Calculated properties

We ran r2SCAN on a germanium–nitrogen defect pair (GeSi–NO) in alpha-quartz silica in P3221, no. 154 (in its lowest form at each charge) (remark: the supercell may bias an open shell's anisotropy; not checked against measurements) and found that its slope of the formation energy with tensile biaxial strain in the (001) plane (charge 0) is -24 meV/%, its slope of the formation energy with tensile strain under uniaxial stress along [100] (charge 0, minimum over orientations) is -24 meV/% and its slope of the formation energy with tensile strain under uniaxial stress along [100] (charge 0, maximum over orientations) is -3 meV/%.